Simulation summary

[r²SCAN+rVV10] orthorhombic tin selenide [Cmcm], on the lattice of PbSe: computed minimum direct energy gap = 0.729 eV; vs experiment: unstrained SnSe (Pnma): smallest direct gap 1.3 eV (bulk)
[HSE06@PBE] cubic Ba2 O6 Pb1 Zr1 [Fm-3m], -2% biaxial strain in the (111) plane: computed minimum direct energy gap = 4.365 eV
[HSE06@PBE] orthorhombic Al1 As1 In1 P1 [Pmm2], +0.5% uniaxial strain along [001]: computed minimum direct energy gap = 1.798 eV
[PBE0@PBE] YLiS2O8 [Amm2], at 5 GPa: computed minimum direct energy gap = 8.366 eV
[PBE0@PBE] AlBAs2 [R3m], -1.5% uniaxial strain along [0001]: computed minimum direct energy gap = 2.073 eV
[B3LYP] tetragonal Ge1 Hf2 O8 Si1 [I-4m2], on the lattice of Hf2SnSiO8: computed minimum direct energy gap = 6.438 eV
[HSE06@PBE] As1 Bi1 Se2 Te1, freestanding sheet: computed minimum direct energy gap = 1.359 eV
[HSE06@PBE] Y2GaAlN4 [Cm]: computed minimum direct energy gap = 2.506 eV
[PW91] rhombohedral O6 Sn1 Sr1 Y2 [R32]: computed minimum direct energy gap = 1.473 eV
[HSE06@PBE] monoclinic Ge3 Pb1 S4 [Pm], on the lattice of PbGe3Se4: computed minimum direct energy gap = 1.960 eV
[HSE06@PBE] monoclinic Al2 As2 Ga1 P1 [Cm], +1.2% uniaxial strain along [100]: computed minimum direct energy gap = 2.245 eV
[WC] orthorhombic K4 Sb2 Zn1 [C222_1]: computed minimum direct energy gap = 0.985 eV